crystal; symmetry; system; theory; result
V4MoPt5; P4/mmm; (101) slab, 10.6 Å thin film; GGA-PBEsol; total magnetic moment per atom 0.17 μ_B/atom
AgAlGeO4; I-4; Zn-on-Al substitution, 1 out of 5; MACE-MPA-0 (machine-learned potential); ΔE_sub 5.03 eV
Ru5Rh4Pt; Pm; neutral Ru on the Rh site (next to 2 Pt, 6 Rh and 4 Ru), supercell size: 40 atoms; r²SCAN; "average outward breathing displacement of the defect's nearest neighbours -0.012 Å; largest displacement of a host atom 0.017 Å"
ScAgAs2; P4/nmm; (101) surface, 10.7 Å film; HSEsol; calculated energy gap 0.00 eV